InGeWO6 (space group P4_2nm, #102) by r²SCAN+U and HSE06 → max. longitudinal piezo coefficient e 0.42 C/m2, maximum longitudinal piezoelectric strain coefficient 1.7 pC/N, maximum shear piezoelectric response d_shear 4.4 pC/N, absolute hydrostatic piezoelectric constant d_h 0.3 pC/N, longitudinal g_max 9.5 mV m/N, largest squared thickness coupling factor 0.3 %
Sc2ZnGeO6 (space group R3, #146) by r²SCAN → max. longitudinal piezo coefficient e 2.98 C/m2, maximum longitudinal piezoelectric strain coefficient 12.9 pC/N, maximum shear piezoelectric response d_shear 11.1 pC/N, absolute hydrostatic piezoelectric constant d_h 16.9 pC/N, longitudinal g_max 49.6 mV m/N, largest squared thickness coupling factor 16.8 %
WMoTe2Se2 (space group P-6m2) by r²SCAN+rVV10 and r²SCAN → max. longitudinal piezo coefficient e 0.15 C/m2, maximum longitudinal piezoelectric strain coefficient 1.2 pC/N, maximum shear piezoelectric response d_shear 2.4 pC/N, absolute hydrostatic piezoelectric constant d_h 0.0 pC/N, longitudinal g_max 7.3 mV m/N, largest squared thickness coupling factor 0.1 %
SnMnNi2O6 (space group R3, #146) by r²SCAN+U and HSE06 → max. longitudinal piezo coefficient e 0.48 C/m2, maximum longitudinal piezoelectric strain coefficient 2.2 pC/N, maximum shear piezoelectric response d_shear 4.4 pC/N, absolute hydrostatic piezoelectric constant d_h 0.2 pC/N, longitudinal g_max 19.9 mV m/N, largest squared thickness coupling factor 0.6 %